Computed values

Crystal	Symmetry	System	Functional	Remark	Substitution energy [eV]
tetragonal Ba-Mn-Bi compound BaMn2Bi2	I4/mmm	Sb on the Bi site, 1 in 10	r2SCAN	not the ground state	-0.45
CaIrO3	P6322	Cr substituting for Ir, 1 in 6	AM05	doubtful: it includes the strain energy of another functional's geometry	-3.81
tetragonal Co-Pd-Al compound CoPd2Al3	P4/mmm	Ru on the Co site, 1 in 4	HSE06	doubtful: it relaxed to a cell whose proportions differ from the given one's by over 8%	-0.72
rhombohedral Ba5La3S8 (barium lanthanum sulfide)	R-3m	Br on the S site (next to 4 Ba and 2 La), 1 in 16	r2SCAN	-	1.24
VMn2As	Fm-3m	Ge substituting for As, 1 in 8	LDA	doubtful: it includes the strain energy of another functional's geometry	-0.30
hexagonal La2NiCuGe2 (lanthanum nickel copper germanide)	P-6m2	Lu on the La site, 1 in 8	r²SCAN+SOC	-	0.36
monoclinic Ga4N3As	Pm	P on the As site, 1 in 4	r²SCAN+rVV10	-	-0.75
tetragonal Sc4AsTe3	I4/mmm	Br on the Te site (site 1 of 2), 1 in 12	PBEsol	-	0.29
trigonal Ir-Pt compound Ir2Pt	P-3m1	Ni on the Pt site, 1 in 9	vdW-DF2	doubtful: it includes the strain energy of another functional's geometry	-0.31
suredaite (PbSnS3)	-	Al on the Sn site, 1 in 8	r²SCAN+rVV10	-	-0.73
tetragonal Pt5NiP (platinum nickel phosphide)	P4/mmm	Zn on the Ni site, 1 in 4	PBEsol	doubtful	-1.47
tetragonal Nb-Ir-Al compound NbIr4Al5	P4/mmm	Cd on the Al site (site 3 of 3), 1 in 20	r2SCAN	-	2.76
MgMoN2	P63/mmc	Au substituting for Mg, 1 in 8	HSE06	doubtful: it includes the strain energy of another functional's geometry	7.54
hexagonal La2RhSi3 (lanthanum rhodium silicide)	P6/mmm	Al on the Si site, 1 in 12	MACE-MPA-0 (machine-learned potential)	-	0.68
tetragonal V-Ni compound V4Ni5	I4/mmm	Zn on the Ni site (next to 8 Ni and 4 V), 1 in 15	PBEsol	-	0.30
monoclinic VMoSb4 (vanadium molybdenum antimonide)	Cm	Re on the Mo site, 1 in 6	r²SCAN+SOC	doubtful: it includes the strain energy of another functional's geometry	1.06
triclinic TiV3O8 (titanium vanadium oxide)	P1	Ta on the vanadium site (site 1 of 3), 1 in 9	HSE06	doubtful: the cell isn't fully relaxed	-2.06
tetragonal Co-Pt-Pd-Cu compound CoPtPdCu	P4mm	Li on the Cu site, 1 in 8	r²SCAN+rVV10	doubtful: it includes the strain energy of another functional's geometry	-0.58
Cu2C3S3	P-1	Pt substituting for S (site 2 of 3), 1 in 12	PBEsol	-	2.02
wurtz-kesterite Ag2FeSiS4	-	Bi on the Si site, 1 in 4	r2SCAN	-	2.21
orthorhombic Ba-Ir-In compound BaIrIn4	Pmma	Pb on the In site (next to 2 Ir), 1 in 16	mBEEF	doubtful: it includes the strain energy of another functional's geometry	0.67
Hf3Te2	I4/mmm	Mg substituting for Hf (13-fold site), 1 in 15	HSE06	doubtful: it includes the strain energy of another functional's geometry	0.91
trigonal Mg2CdHgSe4 (magnesium cadmium mercury selenide)	P3m1	In on the Cd site, 1 in 4	r²SCAN+D3(BJ)	-	0.88
tetragonal La-Pd-In compound LaPd9In2	P4/mmm	Cd on the In site, 1 in 4	TM	doubtful: it includes the strain energy of another functional's geometry	0.95